Computed values

DFT (PBEsol) gives Hf5Al in Cmmm a lowest optical phonon at the zone centre (negative if imaginary) of 79.48 cm⁻¹. RS-DDH+SOC predicts that LaAlSe2 in Pmn2_1 has a calculated band gap of 1.41 eV. r2SCAN+rVV10 gives LaPd2As2 in Fmmm a volume of 19.3 Å³ per atom. PBEsol+D4 gives Al2NP in P-4m2 a hole mass (harmonic mean over directions) of 0.477 m_e, a shear modulus (Hill average) of 62.05 GPa, a Young's modulus (Hill average) of 160.8 GPa, an elastic constant C11 of 237.0 GPa and an elastic constant C12 of 81.45 GPa. HSE06+D3(BJ) gives LiSe8 in C2/m a lowest optical phonon at the zone centre (negative if imaginary) of -27.43 cm⁻¹. PET-MAD-S 1.6 (machine-learned potential) predicts that hexagonal TaB2 (uniaxial [11-20] strain of -3%, laterally clamped) has an energy relative to the unstrained cell of 13.87 meV/atom and a uniaxial stress, positive in tension of -16.76 GPa. SG4 gives TiNbW2N4 in Amm2 a density of states within about 0.2 eV of the Fermi level of 0.281 states/eV per atom. rev-vdW-DF2 gives RbAuClF2 in C2/m a volume of 24.2 Å³ per atom. hybrid DFT (HSE06) predicts that TiVC in Pmn2_1 has a density of states within about 0.2 eV of the Fermi level of 0.338 states/eV per atom. rVV10 predicts that Ti2Nb2SeS in Imma ([010]–[001] shear strain: +1.12%) has a lowest optical phonon at the zone centre (negative if imaginary) of 67.07 cm⁻¹. DFT (PBEsol) predicts that CaBi2O6 in P-31m has a volume of 14.7 Å³ per atom. evGW0@r2SCAN predicts that CsScTe2 in R-3m has a calculated smallest direct gap of 2.900 eV.